Computed values

When the band of the O-H stretch of weakly hydrogen-bonded OH bonded to Si (one mode per cell) at the reacting site after the step O-H* + HfCl4 → O-HfCl3* + HCl on α-quartz SiO2(0001) surface with 9.7 geminal silanols/nm² (1.4 nm² supercell) is calculated with PBEsol (remark: not checked against measurements; the product may have lower forms), the infrared intensity per cell for polarization perpendicular to the surface is 76 km/mol. When the band of the rock of SiH3 bonded to Si (mixed with the motion of the slab's own bonds; 4 modes per cell) at the reacting site after the step Si2H6(g) → SiH3* + SiH3* (at the two atoms of one dimer (bare Si and bare Si)) on Si (001) (2×1 phase, H-capped elsewhere) (2.4 nm² supercell) is calculated with r2SCAN+rVV10 (remark: not checked against measurements; the product may have lower forms), the infrared intensity per cell for polarization perpendicular to the surface is 0.9 km/mol.